Computed values

HfTa4Nb (P-3m1) was studied in r²SCAN, where its wavelength at the reflectance minimum equals 520 nm and its dip reflectivity R_dip equals 33 %.
Within r²SCAN, TlSmMo2O8 (Pbcn) is found to have an average volume of thallium atoms by Bader partitioning of 30.8 Å³, an average volume of samarium atoms by Bader partitioning of 14.8 Å³, an average volume of molybdenum atoms by Bader partitioning of 10.1 Å³ and an average volume of oxygen atoms by Bader partitioning of 15.7 Å³.